DFT results

When Mg6CuAg5 (#65) is calculated with r2SCAN meta-GGA, the volume is 17.6 Å³ per atom.
When KY3F10-type KYb3F10 is calculated with r2SCAN meta-GGA, the electron density of states mass is 33 m_e, the effective density of conduction states at 300 K is 4.7e+21 per cm³, the distance to the next conduction band of its spin is 0.00 eV, the distance to the next valence band of its spin is 0.00 eV and the distance to the valence top of the other spin is 0.96 eV.
We ran r2SCAN+rVV10 on Rb3ScS3 (C2/m) and found that its nearest neighbours (Sc–S) is 2.39 Å and its nearest neighbours (Rb–S) is 3.16 Å.
We ran r2SCAN meta-GGA on Sc2Nb3Ge3 (#38) and found that its volume is 18.0 Å³ per atom.
We ran r2SCAN+rVV10 on RaMn2As2 (#139) and found that its electron effective mass is 0.44 electron masses.
When ScNbFe2 (#123) is calculated with r2SCAN meta-GGA, the unscreened plasma energy of free electrons is 3.56 eV, the least unscreened plasma energy over polarisations is 2.65 eV, the lowest plasmon is 13.59 eV, the sunlight absorbed by an opaque piece is 42 %, the daylight through a 10 nm film is 19 % and the width of hyperbolic range is 0.00 eV.
We ran r2SCAN meta-GGA on LaCu4P3 (#123) and found that its wavelength (dip in reflectance) is 520 nm and its reflectance (dip in reflectance) is 32 %.
We ran HSE06 hybrid DFT on HfZr2Ni2Pd2Sb4 (#6) and found that its computed band gap is 0.00 eV.